First-principles data

gas-phase dissociative electron attachment e⁻ + Ga(EtCp) → Ga + EtCp⁻ | PBE0-D3(BJ)//ωB97X-D3(BJ) (remark: not checked against measurements) | thermochemical reaction threshold ΔE(0 K): 1.88 eV
gas-phase ion-pair formation e⁻ + Zr(NMe2)(OH)3 → Zr(NMe2)(OH)2⁺ + OH⁻ + e⁻ | PBE0-D3(BJ)//ωB97X-D3(BJ) (remark: not checked against measurements) | thermochemical reaction threshold ΔE(0 K): 9.46 eV
dissociative electron capture by gaseous InH(NH3) to give In(NH3) + H⁻ | B2GP-PLYP-D3(BJ)//ωB97X-D3(BJ) (remark: not checked against measurements) | thermochemical reaction threshold ΔE(0 K): 1.96 eV
gas-phase dissociative electron attachment e⁻ + AlMe2(CF3) → AlMe2⁻ + CF3 | r²SCAN-D4//ωB97X-D3(BJ) (remark: not checked against measurements) | thermochemical reaction threshold ΔE(0 K): 2.54 eV
gas-phase dissociative electron attachment e⁻ + SiMe2(NMe2)2 → SiMe(NMe2)2 + CH3⁻ | PBE0-D3(BJ)//ωB97X-D3(BJ) (remark: not checked against measurements) | thermochemical reaction threshold ΔE(0 K): 3.84 eV
gas-phase dissociative electron attachment e⁻ + RuCpEt(CO)2 → RuEt(CO)2 + Cp⁻ | B2GP-PLYP-D3(BJ)//ωB97X-D3(BJ) (remark: not checked against measurements) | thermochemical reaction threshold ΔE(0 K): 2.30 eV
gas-phase dissociative electron attachment e⁻ + ZnEt(NEtMe) → ZnEt + NEtMe⁻ | r²SCAN-D4//ωB97X-D3(BJ) (remark: not checked against measurements) | thermochemical reaction threshold ΔE(0 K): 2.24 eV
dissociative electron capture by gaseous SbOF3 to give SbOF2 + F⁻ | r²SCAN-D4//ωB97X-D3(BJ) (remark: not checked against measurements) | thermochemical reaction threshold ΔE(0 K): 0.36 eV
dissociative attachment process e + SeO2F2 → O + SeOF2⁻ in the gas phase | r²SCAN-D4//ωB97X-D3(BJ) (remark: not checked against measurements) | thermochemical reaction threshold ΔE(0 K): 0.22 eV
gas-phase dissociative electron attachment e⁻ + Ni(OH)(acac) → Ni(OH)⁻ + acac, acac: acetylacetonato | r²SCAN-D4//ωB97X-D3(BJ) (remark: not checked against measurements; a ground state's spin is unsure) | thermochemical reaction threshold ΔE(0 K): 3.23 eV
gas-phase dissociative ionization e⁻ + MeCH=NH → HCNH⁺ + CH3 + 2 e⁻, parent molecule: ethanimine | CCSD(T)//ωB97X-D3(BJ) | thermochemical reaction threshold ΔE(0 K): 10.80 eV
dissociative electron capture by gaseous LaCl2Br to give LaClBr + Cl⁻ | PBE0-D3(BJ)//ωB97X-D3(BJ) (remark: not checked against measurements) | thermochemical reaction threshold ΔE(0 K): 1.73 eV
gas-phase ion-pair formation e⁻ + nPrCOOH → nPr⁺ (rearranged) + HOCO⁻ + e⁻, parent molecule: butyric acid | r²SCAN-D4//ωB97X-D3(BJ) (remark: not checked against measurements) | thermochemical reaction threshold ΔE(0 K): 9.68 eV
gas-phase ion-pair formation e⁻ + HfMe(OMe) → Hf(OMe)⁺ + CH3⁻ + e⁻ | B2GP-PLYP-D3(BJ)//ωB97X-D3(BJ) (remark: not checked against measurements) | thermochemical reaction threshold ΔE(0 K): 9.00 eV
gas-phase ion-pair dissociation e⁻ + SnFCl3 → SnFCl2⁺ + Cl⁻ + e⁻ | r²SCAN-D4//ωB97X-D3(BJ) (remark: not checked against measurements) | thermochemical reaction threshold ΔE(0 K): 9.06 eV
dissociative electron capture by gaseous RuOCl3 to give RuCl3 + O⁻ | r²SCAN-D4//ωB97X-D3(BJ) (remark: not checked against measurements) | thermochemical reaction threshold ΔE(0 K): 3.02 eV
gas-phase dissociative electron attachment e⁻ + nBuSH → CH2CH2SH⁻ (as loosely held pieces) + C2H5, parent molecule: 1-butanethiol | B2GP-PLYP-D3(BJ)//ωB97X-D3(BJ) (remark: not checked against measurements) | thermochemical reaction threshold ΔE(0 K): 1.59 eV
gas-phase ion-pair formation e⁻ + PMe2(iPr) → PMe(iPr)⁺ + CH3⁻ + e⁻ | B2GP-PLYP-D3(BJ)//ωB97X-D3(BJ) (remark: not checked against measurements) | thermochemical reaction threshold ΔE(0 K): 10.48 eV
gas-phase dissociative ionization e⁻ + HfCp2Me2 → HfCpMe2 + Cp⁺ + 2 e⁻ | r²SCAN-D4//ωB97X-D3(BJ) (remark: not checked against measurements) | thermochemical reaction threshold ΔE(0 K): 12.45 eV
dissociative ionization of gaseous MoO2Cl2(AsH3) into MoOCl2(AsH3) + O⁺ + 2 e⁻ by electron impact | ωB97M-V//ωB97X-D3(BJ) (remark: not checked against measurements; a ground state's spin is unsure) | thermochemical reaction threshold ΔE(0 K): 19.01 eV
gas-phase electron-impact dissociative ionization Ni(OAc) + e⁻ → OAc⁺ (rearranged) + Ni + 2e⁻ | ωB97M-V//ωB97X-D3(BJ) (remark: not checked against measurements) | thermochemical reaction threshold ΔE(0 K): 11.73 eV
gas-phase DEA channel Si(CF3)Cl + e⁻ → SiCl + CF3⁻ | PBE0-D3(BJ)//ωB97X-D3(BJ) (remark: not checked against measurements) | thermochemical reaction threshold ΔE(0 K): 1.24 eV
the gas-phase dissociative ionization e⁻ + IrH(PF3) → Ir(PF3)⁺ + H + 2 e⁻ | r²SCAN-D4//ωB97X-D3(BJ) (remark: not checked against measurements; includes a large, rough spin-orbit shift) | thermochemical reaction threshold ΔE(0 K): 11.12 eV
gas-phase ion-pair formation e⁻ + IrMe(CO)2 → IrMe(CO)⁻ + CO⁺ + e⁻ | CCSD(T)//ωB97X-D3(BJ) (remark: not checked against measurements) | thermochemical reaction threshold ΔE(0 K): 13.72 eV
gas-phase ion-pair dissociation e⁻ + GaClI2 → GaI2⁺ + Cl⁻ + e⁻ | r²SCAN-D4//ωB97X-D3(BJ) (remark: not checked against measurements) | thermochemical reaction threshold ΔE(0 K): 7.85 eV
dissociative ionization of gaseous TiF4(AsH3) into TiF3(AsH3) + F⁺ + 2 e⁻ by electron impact | r²SCAN-D4//ωB97X-D3(BJ) (remark: not checked against measurements) | thermochemical reaction threshold ΔE(0 K): 23.46 eV
gas-phase DEA channel GeH(SiH3) + e⁻ → GeH + SiH3⁻ | r²SCAN-D4//ωB97X-D3(BJ) (remark: not checked against measurements) | thermochemical reaction threshold ΔE(0 K): 1.04 eV
gas-phase dissociative electron attachment e⁻ + SiMe2(OSiMe3)2 → (CH3)3SiOSi(CH3)OSi(CH3)3⁻ + CH3, parent molecule: octamethyltrisiloxane | r²SCAN-D4//ωB97X-D3(BJ) (remark: not checked against measurements) | thermochemical reaction threshold ΔE(0 K): 2.68 eV
the gas-phase dissociative electron attachment e⁻ + MoOBr4 → MoBr4⁻ + O | r²SCAN-D4//ωB97X-D3(BJ) (remark: not checked against measurements) | thermochemical reaction threshold ΔE(0 K): 2.25 eV
gas-phase dissociative electron attachment e⁻ + In(SiMe3)Cl2 → In(SiMe3)Cl + Cl⁻ | PBE0-D3(BJ)//ωB97X-D3(BJ) (remark: not checked against measurements) | thermochemical reaction threshold ΔE(0 K): 0.38 eV
gas-phase ion-pair formation e⁻ + AlMe2(OtBu) → AlMe2⁺ + OtBu⁻ + e⁻ | ωB97M-V//ωB97X-D3(BJ) (remark: not checked against measurements) | thermochemical reaction threshold ΔE(0 K): 9.37 eV
gas-phase ion-pair dissociation e⁻ + MgBr2 → MgBr⁺ + Br⁻ + e⁻ | PBE0-D3(BJ)//ωB97X-D3(BJ) (remark: not checked against measurements) | thermochemical reaction threshold ΔE(0 K): 8.45 eV